Simulation summary

Q: What does r²SCAN give for N$_{C}$-Va$_{C}$ in 3C-carborundum (most stable configuration on the diffusion path) (remark: a rival form or path lies close; not checked against measurements)?
A: The relaxation volume in charge state +1 with the Fermi level at the valence band maximum is -4.7 Å3 and the ΔV$_{rel}$ (q = +1, E$_F$ = E$_C$) is -5.1 Å3.

Task: estimate the DD-RSH-CAM result for the point defect Ti$_{Zr}$ in ferroelectric orthorhombic zirconium oxide.
Answer: shortest Ti–O bond length, q = +2 1.85 angstrom, off-center displacement of Ti (charge state +2) 0.39 angstrom, shortest Ti–O bond length, q = 0 1.83 angstrom, off-center displacement of Ti (charge state 0) 0.19 angstrom, shortest Ti–O bond length, q = -1 2.02 angstrom and off-center displacement of Ti (charge state -1) 0.10 angstrom

Q: What does PBEsol on HSE06 geometries give for C$_{O}$-N$_{O}$ in alpha-aluminium oxide in R$\bar{3}$c (charge +2, spin 1/2, about C1 symmetry, nucleus: N with 1 C at 1.41 Å and 4 Al at 1.92 to 2.25 Å, part of the defect, 1.41 Å from the atom with the most spin)?
A: The isotropic hyperfine parameter A$_{iso}$ of ¹⁴N is -0.11 MHz, the dipolar hyperfine coupling T of ¹⁴N (A∥ = A$_{iso}$ + 2T) is 7.61 MHz, the ¹⁴N quadrupole coupling constant e²qQ/h is 2.54 MHz and the spin density integrated over the atom's Voronoi cell is 0.144 electrons.

Task: estimate the r2SCAN+rVV10 result for the reaction O-H* + Ru(C6H6)(chd) → O-Ru(C6H6)(chd·H)* (Ru(C6H6)(chd) = (benzene)(1,3-cyclohexadiene)ruthenium) at a full inhibitor layer of acetic acid (bound by AcOH + OH* → C2H3O2* + H2O; 3.4 per nm²) on OH-terminated amorphous SiO$_2$ (4.1 OH nm⁻²) (1.45 nm² supercell) (remark: a spectator ligand has slipped on or left its metal; one patch of a glass that a learned potential made; the slab has a lower form).
Answer: d$_{TS}$(H–C), reacting atoms 2.06 angstrom, d$_{TS}$(Ru–O), reacting atoms 2.37 angstrom, d$_{TS}$(O–H), reacting atoms 1.42 angstrom and d$_{TS}$(Ru–C), reacting atoms 2.21 angstrom

Q: What does PBE0-D3(BJ)//ωB97X-D3(BJ) give for the dissociative attachment of a free electron to AlCl2(OCH2CF3) (gas phase, products AlCl(OCH2CF3)⁻ and Cl) (remark: not checked against measurements)?
A: The E$_{th}$ (thermochemical, 0 K) is 2.72 eV.

Task: estimate the rev-vdW-DF2//r2SCAN+rVV10 result for the etch step (*Ge)(*Si)(*SiCl)GeCl + HCl(g) → (*Ge)(*Si)GeCl2 + *SiHCl (HCl breaking the Ge-Si dimer bond) on (100) surface of Si$_{0.5}$Ge$_{0.5}$ in the 2×1 reconstruction with one Cl at each end of every dimer (at the Ge that starts bonded to Cl at 2.16, Si at 2.41, Si at 2.47 and Ge at 2.44 Å, whose 2.47 Å bond breaks, 1.22 nm² cell) (remark: not checked against measurements; one random arrangement of the alloy).
Answer: adsorption energy of the pre-reaction complex (negative if exothermic) -0.16 eV and reaction energy from separated reactants to product 0.12 eV

Q: What does HSE06+rVV10 on r2SCAN+rVV10 geometries give for one Ti atom on a suspended 1H-MoS$_2$ monolayer having a single upper-face S vacancy, with 6% biaxial tensile strain (remark: the same calculation in r2SCAN+rVV10 missed its lab check)?
A: The maximum binding energy over all sites, relative to the free atom (positive = bound) is 5.16 eV, the saddle-point energy for passing through, measured from the free-atom limit is -4.57 eV, the energy of the most strongly bound site measured from the adatom state on the pristine sheet is -1.42 eV and the energy of the penetration transition state referenced to the adatom on the pristine sheet is -0.83 eV.

Task: estimate the ωB97M-V/C-PCM//B3LYP-D4 result for NH$_4$⁺-assisted Si–O cleavage by aqueous HF$_2$⁻ in the Si(OSiH$_3$)$_3$-OH model of SiO$_2$ (extra explicit H2O: 3, etchant: 1 mol/L, preassociated, mechanism: associative) (remark: this method missed its lab check).
Answer: G(product complex) − G(separated reactants) at 25 °C 3.0 kJ/mol

Q: What does r2SCAN (VASP) give for substitutional Al on the Si site at the (111) extrinsic stacking fault in elemental silicon in Fd$\bar{3}$m (q = 0, with its own carrier (heavy-doping limit), referenced to the same site in the bulk) (remark: not checked against measurements)?
A: The site energy at 1.2 Å from the fault center (cubic stacking) is -0.084 eV, the E$_{site}$ at d = 2.0 Å from the fault center (hexagonal layer) is -0.087 eV, the E$_{site}$ at d = 4.3 Å from the fault center (hexagonal layer) is -0.079 eV, the site energy at 5.1 Å from the fault center (cubic stacking) is -0.069 eV and the site energy at 13.8 Å from the fault center (cubic stacking) is 0.000 eV.

Q: What does r2SCAN+rVV10 give for the band of the Al-N stretch of NH2 bonded to Al (mixed with the motion of the slab's own bonds; 2 modes per cell) at the reacting site before the step N-H* + Hf(NEtMe)4 → N-Hf(NEtMe)3* + HNEtMe on AlN(10$\bar{1}$0) with all Al on-top sites singly occupied by NH$_2$ and all N on-top sites by H (cell area 0.9 nm²) (remark: not checked against measurements)?
A: The IR intensity per cell with the field normal to the surface is 1.9 km/mol.

Task: estimate the r2SCAN+rVV10 result for the etch step HCl(g) → Cl (on 3 Ag) + H (on 3 Ag) (HCl breaking its H-Cl bond) on bare Ag(111) (1.15 nm² cell).
Answer: zero-point vibrational energy correction to the barrier from the adsorbed state -0.10 eV, difference in zero-point vibrational energy between the transition state and the separated reactants -0.11 eV, ΔZPE of adsorption before reaction 0 eV and change in zero-point energy from the separated reactants to the product -0.01 eV

Task: estimate the HSE result for Si on N's site next to a vacancy of N in β-Si3N4 in P63/m (charge -1, spin 1/2, on the N site with 3 Si at a mean 1.74 Å and the N site with 3 Si at a mean 1.74 Å, about C1 symmetry, nucleus: N with 3 Si at 1.71 to 1.76 Å, 1.76 Å from the atom with the most spin) (remark: this charge is never the stable one).
Answer: smallest-magnitude principal value of the ¹⁴N hyperfine tensor 4.52 MHz, principal component of A(¹⁴N) with the second-largest magnitude 4.78 MHz, principal ¹⁴N hyperfine coupling constant of largest magnitude 8.06 MHz and core spin-polarisation contribution to the ¹⁴N Fermi contact term -0.74 MHz